DFT results

r²SCAN gives Ge diffusion along the Σ7 (21-30)[0001] symmetric tilt grain boundary in hcp Ru (remark: this method missed its lab check) a sum of migration energy along [0001] and any defect formation energy of 2.27 eV and a sum of migration energy along [4-510] and any defect formation energy of 3.49 eV.

rev-vdW-DF2 gives the band of the torsion of CH3 bonded to N (mixed with the skeletal bend at Hf bonded to C and three N; Hf-N stretch of N bonded to two C and Hf; the lower in wavenumber of 2 such; one mode per cell) at the reacting site after the step C-H* + Hf(NMe2)4 → C-Hf(NMe2)3* + HNMe2 on diamond(111) with each topmost C atom bonded to one H atom (0.9 nm² cell) (remark: not checked against measurements; the product may have lower forms; less sure, as it couples to atoms that were held) an IR intensity per cell with the field normal to the surface of 5.5 km/mol.

r²SCAN predicts that dissolved Mn in trigonal divanadium nitride (V2N) [P-31m] (rich limits set by the pure elements or spontaneous vacancies, ignoring other compounds) (remark: not checked against measurements; this route is in doubt) has an equilibrium Ea for interstitial diffusion from the ground-state site, V-rich of 4.32 eV and an equilibrium Ea for interstitial diffusion from the ground-state site, N-rich of 5.96 eV.

LC-ωPBE-D3(BJ)/SMD//B3LYP-D4 gives the aqueous cleavage of the Si-Ge bond of SiH3-GeH3 (a cluster model of SiGe) by F⁻ with NH4⁺ (3 further explicit waters, etchant at 1 mol/L, its parts already together, associative path) (remark: this method missed its lab check; the change with temperature is unreliable; ωB97M-V's barriers for Ge and SiGe are far above those from measured etch rates) a log10 of the Eyring rate constant per bond (s⁻¹) at 80 °C and 1 M preassociated etchant of -1.9.